Simulation summary

formula	space group	system	functional	remark	result
Cd4SSe2Te	R3m	neutral F interstitial, 48-atom cell	HSE06	-	calculated largest Eg near the Fermi energy 0.978 eV; calculated energy gap between occupied and unoccupied states 0.000 eV
CaFeOSe	Pnma	neutral missing calcium atom, relative to the pure elements, supercell of 32 atoms	r2SCAN+rVV10	doubtful: it includes the strain energy of another functional's geometry	E_f 4.60 eV
Sr4PbS5 (strontium lead sulfide)	I4/m	(110) facet, thickness t = 20.0 Å	HSE06	-	calculated band-gap energy 3.10 eV
tetragonal Pt3Al	P4/mbm	sodium replacing platinum (site 3 of 3), 1/24 substitution	PBEsol	-	near-Fermi-level density of states (DOS, window half-width ≈ 0.4 eV) 0.488 states/eV per atom
SnTe2 (tin telluride)	P-3m1	-	LDA	doubtful: it includes the strain energy of another functional's geometry	formation energy -0.13 eV/atom
Ca2Zn3Al	Cm	(010) surface, 6.7 Å film	PBEsol	-	surface energy 1.06 J m⁻²
Ti3AlB4	Pmmm	-	OFR2	-	near-Fermi-level density of states (DOS, window half-width ≈ 0.4 eV) 0.442 states/eV per atom
La3AgO6	P2/m	Lu substituting for La (6-fold site), 1 in 12	HSE06	-	calculated energy gap between occupied and unoccupied states 2.405 eV
orthorhombic YNiO3(001) surface	-	thickness t = 5.1 Å	r2SCAN	-	mean distance to the closest neighbouring atom 1.938 angstrom; film thickness (nucleus to nucleus) 4.211 angstrom; minimum distance between any two atoms 1.841 angstrom
MgSc3S	Pm-3m	Fe substituting for Mg, 1 in 8	optB88-vdW	doubtful: it includes the strain energy of another functional's geometry	substitution energy 1.07 eV
intermetallic PtNi3CuAl3	P4mm	palladium replacing platinum, 1/4 substitution	PBEsol	-	substitution energy 0.08 eV
intermetallic TaMnPt2	I4/mmm	-	PBEsol	-	elastic tensor component C12 206.2 GPa; elastic tensor component C13 185.2 GPa; elastic tensor component C33 432.0 GPa; elastic tensor component C44 151.7 GPa; max. atomic spin moment ms 2.830 Bohr magnetons; Poisson's ratio (Voigt–Reuss–Hill average) 0.286
intermetallic Sr3Au2Ga4	C2/m	-	HSE06	doubtful: it includes the strain energy of another functional's geometry	formation energy -0.59 eV/atom
FePd5Sb (iron palladium antimonide)	P4/mmm	cobalt replacing iron, 1/4 substitution	PBEsol	-	substitution energy 0.67 eV
Ga2S2Te	I41md	rhenium replacing gallium, 1/16 substitution	HSE06	-	a-axis length 7.189 angstrom; length of lattice vector c 10.30 angstrom; mean distance between the dopant and its 4 nearest neighbours 2.349 angstrom; relative change in mean atomic volume 0.926 %
intermetallic Ir4Al3Sn3	P2/m	-	PET-OMat-S (machine-learned potential)	-	V/N 18.0 Å^3/atom
intermetallic Ir2RhAl8	-	(001)-cut slab, ≈11-Å-thick layer with the outermost Al substituted by Ti, indices in the ordered crystal's lattice basis	PBEsol+DMFT	-	maximum PM-phase persistent d-shell moment 0.614 Bohr magnetons; max. d-shell μ_inst 1.735 Bohr magnetons; quasiparticle mass enhancement 1.361
intermetallic Ca2Pt3PdAl4	P-4m2	neutral missing palladium atom, 40-atom supercell	AM05	-	near-Fermi-level density of states (DOS, window half-width ≈ 0.4 eV) 0.454 states/eV per atom
intermetallic BaCaPtAl	R3m	-	r2SCAN	-	near-Fermi-level density of states (DOS, window half-width ≈ 0.4 eV) 0.863 states/eV per atom
Sc3HfTi4N8 (scandium hafnium titanium nitride)	C2/m	-	SevenNet-0 (machine-learned potential)	-	transverse sound velocity vt of the polycrystalline aggregate 4.373 km/s; Debye temperature from elastic constants 661.9 K
Ru3PtPd2Si3 (ruthenium platinum palladium silicide)	Pm	neutral silicon on the palladium site (3-fold site), 36-atom supercell	PBEsol	doubtful: the cell, or its vacuum, may be too small for this result	near-Fermi-level density of states (DOS, window half-width ≈ 0.4 eV) 0.656 states/eV per atom
LuAlLa6O2 (lutetium aluminum lanthanum oxide)	Pmma	-	r2SCAN	-	formation energy -1.33 eV/atom
MgZnSnO4 (magnesium zinc tin oxide)	Cm	neutral missing magnesium atom (6-fold site), 28-atom supercell	HSE06	doubtful	calculated largest Eg near the Fermi energy 1.570 eV
Ca2MgWO6 (calcium magnesium tungsten oxide)	P21/c	(010) facet, thickness t = 5.6 Å	HSE06	-	calculated band-gap energy 4.42 eV
intermetallic Fe3PtNi3	I4mm	-	PBEsol	doubtful: it relaxed to a cell whose proportions differ from the given one's by over 8%; without LO-TO splitting	ω_max(Γ) 302 cm-1
D022 VAl3	-	hafnium replacing aluminum (site 2 of 2), 1/27 substitution	r2SCAN	-	substitution energy 1.52 eV
La5ScZn4	-	(110) film, about 8 Å thick, with Cu for the outermost Zn	PBEsol	-	near-Fermi-level density of states (DOS, window half-width ≈ 0.2 eV) 1.280 states/eV per atom
YPd7Si2 (yttrium palladium silicide)	I4/mmm	neutral oxygen interstitial, 30-atom supercell	r2SCAN	-	maximum host-atom displacement 0.340 angstrom
Rb2PdO2	Cmc21	Cs substituting for Rb (4-fold site), 1 in 12	GW (G0W0@HSE06)	-	calculated largest Eg near the Fermi energy 3.825 eV; calculated energy gap between occupied and unoccupied states 3.825 eV
intermetallic Sc4RuCo	I422	-	HSE06	-	near-Fermi-level density of states (DOS, window half-width ≈ 0.4 eV) 0.695 states/eV per atom
In2CoNiSb2 (indium cobalt nickel antimonide)	R3m	-	HSE06	doubtful: it includes the strain energy of another functional's geometry	formation energy -0.08 eV/atom
Ta3AlB8 (tantalum aluminum boride)	P6/mmm	niobium replacing tantalum (site 1 of 2), 1/12 substitution	HSE06	-	near-Fermi-level density of states (DOS, window half-width ≈ 0.4 eV) 0.217 states/eV per atom